Simulation summary

- Cu4PdPt5 (P4/mmm), (110) surface, 3.9 Å thin film: HSE electron work function 5.29 eV